DFT results

| compound | system | functional | remark | result |
|---|---|---|---|---|
| InGaZnO4 in non-crystalline form | reaction Zn-O + H2O → Zn-OH + H-O of one molecule with one Zn-O bond, at one 1.97 Å bond picked for a low transition state, with the attacked Zn bonded to 4 O, and the leaving O to 2 Zn and 2 In at angles of 84°, 113° and 166° to the bond, in the product | r²SCAN+rVV10 | a learned potential made the glass; other bonds change too; the attacked bond doesn't fully break | leaving-group distance d(Zn–O_lg) at the attacked Zn 2.35 Å; interatomic distance from the attacked Zn center to the O of the reacting molecule 2.03 Å; internuclear distance r from the transferred H to the O of the attacking molecule 2.44 Å; distance between the leaving O and the transferred H 0.99 Å |
| hydroxylated (101) surface of α-cristobalite SiO2, 4.9 OH nm⁻², all single silanols | reaction Al-O-H* + Hf(NMe2)4 → Al-O-Hf(NMe2)3* + HNMe2 (next cycle's ligand exchange; following O-H* + AlMe3 → O-AlMe2* + CH4 and then O-AlMe2* + H2O → O-AlMe(OH)* + CH4 and then O-AlMe(OH)* + H2O → O-Al(OH)2* + CH4; the grafted Al is bonded to one O and one OH of the surface), 1.63 nm² cell | transition-state theory on r²SCAN+rVV10 | this method missed its lab check on barriers; a barrierless path may exist; a higher saddle may lie on the way; a lower path may exist; other bonds change too; the products lie above the transition state | common logarithm of the rate constant in s⁻¹ for the adsorbed reactant to cross the barrier at 100 °C 5.2; common logarithm of the rate constant in s⁻¹ for the adsorbed reactant to cross the barrier at 200 °C 6.8; common logarithm of the rate constant in s⁻¹ for the adsorbed reactant to cross the barrier at 300 °C 7.9; common logarithm of the rate constant in s⁻¹ for the adsorbed reactant to cross the barrier at 400 °C 8.7 |